Compound, Space group, Method, Average volume per atom [Å^3/atom]
Ti5Ru3, Im-3m, mBEEF, 14.8